Computed values

hybrid DFT (HSE06) gives the IrCo<sub>2</sub>AgAl<sub>4</sub>(11-20) surface in R-3m (4.2 Å film) a density of states within about 0.2 eV of the Fermi level of 0.576 states/eV per atom.
hybrid DFT (HSE06) predicts that the TaW<sub>3</sub>Mo<sub>8</sub>(001) surface in Immm (4.7 Å film) (remark: doubtful) has a density of states within about 0.2 eV of the Fermi level of 1.310 states/eV per atom.
DFT (r2SCAN) gives the NiAgBi<sub>2</sub>(10-10) surface in P-3m1 (11.1 Å film) a density of states within about 0.2 eV of the Fermi level of 0.457 states/eV per atom.
DFT (r2SCAN) gives the TaAsTe(100) surface in Immm (5.4 Å film) a density of states within about 0.2 eV of the Fermi level of 0.498 states/eV per atom.
DFT-PBEsol predicts that the Nb<sub>2</sub>O<sub>3</sub>(100) surface in C2/c (8.2 Å film) has a density of states within about 0.2 eV of the Fermi level of 0.290 states/eV per atom.
hybrid DFT (HSE06) gives the NiAu<sub>2</sub>Sn<sub>4</sub>(001) surface in C2/m (11.5 Å film) a density of states within about 0.2 eV of the Fermi level of 0.342 states/eV per atom.
DFT (r2SCAN) predicts that the (110) surface of Ti2Fe in I4/mmm (10.4 Å film) has a density of states within about 0.2 eV of the Fermi level of 0.836 states/eV per atom.
DFT-PBEsol gives Fe2PdAl2B2 in Cmmm a density of states within about 0.2 eV of the Fermi level of 0.447 states/eV per atom, a spin polarisation near the Fermi level of -0.30 %, a shear modulus (Hill average) of 96.86 GPa, a Young's modulus (Hill average) of 248.9 GPa, a largest spin moment on one atom of 0.996 μB and a Poisson's ratio (Hill average) of 0.285.
optB88-vdW gives the Ti<sub>2</sub>GaC(11-20) surface in R3m (6.1 Å film) a density of states within about 0.2 eV of the Fermi level of 0.895 states/eV per atom.
BLYP predicts that the Nb<sub>3</sub>IrPt<sub>2</sub>(101) surface in P4/mmm (5.5 Å film) has a density of states within about 0.2 eV of the Fermi level of 1.093 states/eV per atom.
DFT (r2SCAN) gives the Ca<sub>2</sub>Mg<sub>2</sub>Cu(11-20) surface in R-3m (5.2 Å film) a density of states within about 0.2 eV of the Fermi level of 0.720 states/eV per atom.
HISS gives the (010) surface of WMoGe2Si2 in Amm2 (9.2 Å film) (remark: doubtful) a density of states within about 0.2 eV of the Fermi level of 0.300 states/eV per atom.
HISS gives GdAuSn in P6<sub>3</sub>mc a density of states within about 0.2 eV of the Fermi level of 0.111 states/eV per atom, a spin polarisation near the Fermi level of 66.95 % and a largest spin moment on one atom of 7.086 μB.
HSE03 gives Mn<sub>2</sub>Pd<sub>6</sub>Ag in C2/m (remark: not the ground state) a density of states within about 0.2 eV of the Fermi level of 0.316 states/eV per atom, a spin polarisation near the Fermi level of -25.43 % and a largest spin moment on one atom of 4.500 μB.
DFT (r2SCAN) gives a (100) thin film of CrRh<sub>3</sub> (about 8 Å thick) (remark: doubtful) a density of states within about 0.2 eV of the Fermi level of 1.308 states/eV per atom, a spin polarisation near the Fermi level of 34.60 % and a largest spin moment on one atom of 3.546 μB.
HSEsol gives the SrAg<sub>5</sub>In(100) surface in I-4m2 (7.2 Å film) a density of states within about 0.2 eV of the Fermi level of 0.300 states/eV per atom.
r2SCAN+SOC gives Sc<sub>3</sub>RuRh<sub>2</sub>Ga<sub>3</sub> in P-62m a density of states within about 0.2 eV of the Fermi level of 0.710 states/eV per atom.
hybrid DFT (HSE06) predicts that the Sc<sub>3</sub>GaO(10-10) surface in P6<sub>3</sub>/mmc (21.0 Å film) has a density of states within about 0.2 eV of the Fermi level of 0.752 states/eV per atom.
hybrid DFT (HSE06) gives the TaCrAlC(11-20) surface in P-6m2 (7.4 Å film) a density of states within about 0.2 eV of the Fermi level of 0.254 states/eV per atom, a spin polarisation near the Fermi level of 8.29 % and a largest spin moment on one atom of 2.949 μB.
DFT-PBEsol predicts that the Mg<sub>2</sub>ZrIr<sub>3</sub>(010) surface in Cmmm (13.4 Å film) has a density of states within about 0.2 eV of the Fermi level of 0.538 states/eV per atom.
DFT (r2SCAN) gives the V<sub>3</sub>Mo(010) surface in Cmcm (16.8 Å film) a density of states within about 0.2 eV of the Fermi level of 1.305 states/eV per atom.
hybrid DFT (HSE06) predicts that the (100) surface of Ni2InTe in Pbcm (7.9 Å film) (remark: doubtful) has a density of states within about 0.2 eV of the Fermi level of 0.434 states/eV per atom.
TM predicts that the (001) surface of ScIrAl2 in Cmcm (7.0 Å film) has a density of states within about 0.2 eV of the Fermi level of 0.465 states/eV per atom.
HSEsol predicts that the Ti<sub>2</sub>NbGe<sub>6</sub>(001) surface in C222 (20.2 Å film) has a density of states within about 0.2 eV of the Fermi level of 0.391 states/eV per atom.
r2SCAN+D3(BJ)-ATM gives the Ti<sub>3</sub>V<sub>2</sub>N<sub>4</sub>(001) surface in C2/m (18.6 Å film) a density of states within about 0.2 eV of the Fermi level of 0.502 states/eV per atom.
DFT (LDA) gives Ta<sub>2</sub>NbRu<sub>2</sub>Cu in P4mm a density of states within about 0.2 eV of the Fermi level of 0.773 states/eV per atom.
HISS gives the Ti<sub>5</sub>NiGa<sub>4</sub>(110) surface in P4/mmm (5.9 Å film) (remark: doubtful) a density of states within about 0.2 eV of the Fermi level of 0.429 states/eV per atom.
hybrid DFT (HSE06) gives the Au<sub>3</sub>Ag<sub>2</sub>CuIn<sub>2</sub>(010) surface in Cm (4.5 Å film) a density of states within about 0.2 eV of the Fermi level of 0.363 states/eV per atom.
DFT-PBEsol predicts that the Ca<sub>2</sub>Pd<sub>6</sub>Sb(001) surface in C2/m (12.1 Å film) has a density of states within about 0.2 eV of the Fermi level of 0.427 states/eV per atom.
HSE12 predicts that the PdTeI(001) surface in P4<sub>2</sub>/mmc (5.6 Å film) has a density of states within about 0.2 eV of the Fermi level of 0.527 states/eV per atom.
HISS gives the Zr<sub>3</sub>RhNi<sub>2</sub>Ga<sub>3</sub>(10-10) surface in P-62m (12.0 Å film) a density of states within about 0.2 eV of the Fermi level of 0.473 states/eV per atom.
hybrid DFT (HSE06) gives the Cu<sub>5</sub>Sb(010) surface in C2/m (7.5 Å film) (remark: doubtful) a density of states within about 0.2 eV of the Fermi level of 0.142 states/eV per atom.